Computed values

Crystal	Case	Functional	Remark	Zero-point correction to the reaction energy (from the separated reactants to the product) [eV]
Ge(100)-(2×1):H with one H on each dimer atom	etch step Br(g) → Br (on its neighbour Ge), with none of the surface's bonds parted (the first reaction of Br• near the Ge-Ge back bond of (*Ge)GeBr3; once the site has reacted with 2 HBr), 1.28 nm² cell	r2SCAN+rVV10	its electronic state is in doubt; without the halogen atom's spin-orbit coupling	0.01